Computed values

Formula  Case  Functional  Remark  Average electrostatic potential at the atoms of layer 2 relative to those of layer 1 (layers numbered from the bottom) [mV]  Average electrostatic potential at the atoms of layer 3 relative to those of layer 2 (layers numbered from the bottom) [mV]  Average electrostatic potential at the atoms of layer 4 relative to those of layer 3 (layers numbered from the bottom) [mV]  Average electrostatic potential at the atoms of layer 5 relative to those of layer 4 (layers numbered from the bottom) [mV]
5-layer stack of BN in Ab Bc Ab Bc Cb stacking  stacking sequence read from the bottom up, capital letters denote anions  rev-vdW-DF2  not checked against measurements  157.1  -129.0  132.8  -24.2